GFN1-xTB (tight binding) predicts that ordered Si0.5Sn0.5 in #69 (+1.6% biaxial strain in the (010) plane) (remark: doubtful: it relaxed to a cell whose proportions differ from the given one's by over 8%) has an energy relative to the unstrained cell of 3.283 meV/atom and a mean in-plane stress, positive in tension of 1.188 GPa. PET-MAD-S 1.6 (machine-learned potential) gives α-Ti in P63/mmc (+2.4% biaxial strain in the (10-10) plane, other dimensions held) an energy relative to the unstrained cell of 14.47 meV/atom and a mean in-plane stress, positive in tension of 5.401 GPa. r²SCAN gives CuInAl3GaO8 in R3m (-0.5% biaxial strain in the (0001) plane) an energy relative to the unstrained cell of 0.540 meV/atom and a mean in-plane stress, positive in tension of -1.721 GPa. HSE predicts that Pt2Cu5Ni in I4/mmm (+1% biaxial strain in the (100) plane) has an energy relative to the unstrained cell of 2.065 meV/atom and a mean in-plane stress, positive in tension of 2.638 GPa.